trigonal ZrNb₂Si₂C₅ (space group P3m1, No. 156), point defect P_Si (site 2 of 2), 1 out of 8 by r2SCAN -> lattice constant a 3.277 Å, lattice constant c 13.99 Å, mean distance from the doped site to its 4 nearest neighbours 1.895 Å, change in volume per atom -0.356 %
rhombohedral Zn₂In₃AlO₈ (space group R3̄m, No. 166), neutral point defect Al_In, 28-atom supercell, elemental reference states by PBEsol -> defect formation energy -3.53 eV
tetragonal W₄MoO₁₂ (space group I4/mmm, No. 139), point defect Ta_W, 1 out of 8 by vdW-DF2 (remark: doubtful) -> net spin moment of the cell 2.07 μB
delafossite CuGaO₂ (space group R3̄m, No. 166), point defect Pd_Cu, 25% Pd-doped by r2SCAN -> lattice constant a 2.954 Å, lattice constant c 17.48 Å, mean distance from the doped site to its 2 nearest neighbours 2.000 Å, change in volume per atom 1.156 %
TaAg2 (space group P6/mmm) by HSE06 -> calculated band gap 0.00 eV
trigonal Pt₂NiCuAl₆ (space group P3m1, No. 156), (112̄0) surface, 4.1 Å slab by LDA (remark: doubtful: it includes the strain energy of another functional's geometry) -> surface energy 1.81 J/m2
zinc blende BeTe, point defect S_Te, 6.25% S-doped by r2SCAN -> calculated widest gap near the Fermi level 2.328 eV, calculated gap between filled and empty levels 2.328 eV; vs experimental value: undoped BeTe (F-43m): band gap = 2.8 eV
orthorhombic LiO (space group Pnma, No. 62), (110) surface, 7.9 Å slab by HSE06 -> ionization energy 5.64 eV
monoclinic Mo₂STe₃ (space group Pm, No. 6) by r2SCAN+rVV10 -> density of states within about 0.4 eV of the Fermi level 0.306 states/eV per atom
hexagonal Zr₄RuAlC₂ (space group P6̄m2, No. 187), (112̄0) surface, 6.5 Å slab by HSE06 (remark: doubtful: it includes the strain energy of another functional's geometry) -> surface energy 2.02 J/m2
Cs2InCrI6 (space group Fm-3m), (110) surface, 8.3 Å film by HSE06 (remark: not the ground state) -> ionization energy 6.27 eV
rhombohedral Ag₂Cu₅ (space group R3̄m, No. 166) by PBEsol (remark: without LO-TO splitting) -> top optical phonon 259 cm-1
tetragonal Pd₇CuAs₂ (space group I4/mmm, No. 139), point defect Si_As, 1 out of 6 by PBEsol (remark: doubtful: it relaxed to a cell whose proportions differ from the given one's by over 8%) -> density of states within about 0.4 eV of the Fermi level 0.472 states/eV per atom
orthorhombic Y₂Pd₅Cu₅ (space group Pmmm, No. 47), point defect Zr_Y (18-fold site), 1 out of 4 by HSE06 -> density of states within about 0.4 eV of the Fermi level 0.307 states/eV per atom
SrIrSi (space group P4/nmm), (100) surface, 10.2 Å film by MACE-MPA-0 (machine-learned potential) -> surface energy 0.95 J/m2
orthorhombic Cs₄Pb₂Cl₄I₃Br (space group Amm2, No. 38) by optB88-vdW -> mean electron mass 0.32 m_e
Ni2Pt2Al5Si3 (space group Fmm2) by r2SCAN -> density 6.620 g/cm³, mean distance to the nearest neighbour 2.399 Å, lattice constant a 7.894 Å, lattice constant b 7.919 Å, lattice constant c 11.66 Å, mean distance from Al to its 10 nearest neighbours 2.687 Å
tetragonal K₄H₃F (space group I4/mmm, No. 139), (100) surface, 13.7 Å slab by PBEsol -> electron affinity 0.70 eV
AlB2-type TaB2 (space group P6/mmm), Sb substituting for Ta, 4.17% Sb by HSE06 -> density of states within about 0.4 eV of the Fermi level 0.262 states/eV per atom
hexagonal Ba₃ZrRu₂O₉ (space group P6₃/mmc, No. 194), point defect W_Ru, 1 out of 4 by LDA -> density of states within about 0.4 eV of the Fermi level 0.356 states/eV per atom
Fe2Rh3Cu (space group P-3m1) by HSE06 -> net moment 1.58 μB/atom
Ti₅Sb₃, (101)-oriented slab, thickness ~7 Å, Hf replacing the outermost Ti atoms by mBEEF -> work function 3.89 eV
Ga5Al3P8 (space group Cm), S substituting for P (site 4 of 8), 1 in 16 by r2SCAN+D3(BJ) -> calculated widest gap near the Fermi level 1.550 eV, calculated gap between filled and empty levels 0.000 eV
trigonal La₂Y₃LuO₉ (space group P3m1, No. 156), neutral point defect V_Y (site 2 of 3), 45-atom supercell, elemental reference states by r2SCAN+D3(BJ) (remark: doubtful: it includes the strain energy of another functional's geometry) -> defect formation energy 14.12 eV